CdZnGeO$_{4}$ in Cm
functional: hybrid DFT (HSE06)
E$_{f}$: -1.42 eV per atom

Pb4SnSe5 in C2/m
functional: N12
remark: doubtful: it includes the strain energy of another functional's geometry
E$_{f}$: -0.45 eV per atom

Au$_{9}$Sn in C2/m
functional: DFT (r2SCAN)
E$_{f}$: 0.00 eV per atom

BaSr$_{3}$O$_{3}$ in R3m
functional: MACE-MPA-0 (machine-learned potential)
E$_{f}$: -2.24 eV per atom

TiV$_{5}$Mn$_{4}$ in P4/mmm
functional: DFT (LDA)
remark: doubtful: it includes the strain energy of another functional's geometry
E$_{f}$: -0.23 eV per atom

Ba$_{3}$Au in Cmcm
functional: DFT (r2SCAN)
E$_{f}$: -0.41 eV per atom

AgGaTe2 in P21/c
functional: DFT (r2SCAN)
E$_{f}$: -0.29 eV per atom
observed: AgGaTe2 (I-42d): formation enthalpy = -140.2 kJ/mol

V6Ga2C in I4/mmm
functional: DFT (r2SCAN)
E$_{f}$: -0.35 eV per atom

ordered W$_{0.5}$Mo$_{0.5}$S$_{2}$ in Pc, 2D form, 1L
functional: r²SCAN+D3(BJ)
E$_{f}$: -0.94 eV per atom

Ti$_{3}$Cu$_{2}$Ga in P4/mmm
functional: DFT (r2SCAN)
E$_{f}$: -0.22 eV per atom

Rh$_{3}$GeBi$_{2}$ in Cmc2$_{1}$
functional: hybrid DFT (HSE06)
remark: doubtful: it includes the strain energy of another functional's geometry
E$_{f}$: -0.48 eV per atom

La$_{2}$Pt$_{2}$Si$_{3}$Ge in Amm2
functional: DFT (PBEsol)
E$_{f}$: -1.09 eV per atom

monoclinic In3Al3SeSTe4 in Cm
functional: PET-MAD-S 1.6 (machine-learned potential)
remark: doubtful: it includes the strain energy of another functional's geometry
E$_{f}$: -0.55 eV per atom

Ga$_{4}$PBi$_{2}$Sb in P$\bar{4}$2m
functional: hybrid DFT (HSE06)
remark: doubtful: it includes the strain energy of another functional's geometry
E$_{f}$: -0.13 eV per atom

SrMg$_{6}$Al$_{2}$ in P4/mmm
functional: MACE-MPA-0 (machine-learned potential)
E$_{f}$: -0.06 eV per atom

In$_{7}$N$_{3}$P$_{3}$As in Cm
functional: PET-MAD-S 1.6 (machine-learned potential)
E$_{f}$: -0.16 eV per atom

La$_{8}$GeSe$_{4}$S$_{3}$ in R$\bar{3}$m
functional: PET-OMat-S (machine-learned potential)
E$_{f}$: -1.94 eV per atom

Ag$_{2}$HgSiS$_{3}$Te in Cm
functional: LAK
remark: doubtful: it includes the strain energy of another functional's geometry
E$_{f}$: -0.35 eV per atom

NiSn2 in Pnma
functional: DFT (PBEsol)
E$_{f}$: -0.20 eV per atom

Li$_{2}$BaCd$_{2}$Ge$_{2}$ in R$\bar{3}$m
functional: PET-MAD-S 1.6 (machine-learned potential)
E$_{f}$: -0.50 eV per atom

wurtzite-stannite copper zinc germanium sulfide in Pmn2$_{1}$
functional: DFT (r2SCAN)
E$_{f}$: -0.57 eV per atom

CuPt$_{2}$NiAl$_{4}$ in Pmmm
functional: optB88-vdW
E$_{f}$: -0.69 eV per atom

Li$_{2}$CuAgO$_{4}$ in Pmm2
functional: hybrid DFT (HSE06)
remark: doubtful: it includes the strain energy of another functional's geometry
E$_{f}$: -0.65 eV per atom

LaAu$_{6}$ in C2/c
functional: hybrid DFT (HSE06)
remark: doubtful: it includes the strain energy of another functional's geometry
E$_{f}$: -0.46 eV per atom

BaPtGa in P2$_{1}$3
functional: PET-OMat-S (machine-learned potential)
E$_{f}$: -0.80 eV per atom

GeGaF$_{5}$ in C2/c
functional: AM05
remark: doubtful: it includes the strain energy of another functional's geometry
E$_{f}$: -2.48 eV per atom

SnGeO3 in R-3
functional: DFT (PBEsol)
remark: doubtful: it includes the strain energy of another functional's geometry
E$_{f}$: -1.45 eV per atom

Si$_{2}$Se in Cmcm, 2D form, 1L
functional: r²SCAN+rVV10
E$_{f}$: -0.16 eV per atom

ordered Cd$_{0.5}$Hg$_{0.5}$S in R3m
functional: SCAN
remark: doubtful: it includes the strain energy of another functional's geometry
E$_{f}$: -0.47 eV per atom

Co$_{7}$NiCu$_{4}$ in P3m1
functional: DFT (r2SCAN)
E$_{f}$: 0.05 eV per atom

Zr3TaSe7Te in Cm, sheet, 1 layer
functional: r²SCAN+rVV10
E$_{f}$: -1.24 eV per atom

Zr3Co2RhCu3Si6 in F222
functional: BEEF-vdW
remark: doubtful: it includes the strain energy of another functional's geometry
E$_{f}$: -0.61 eV per atom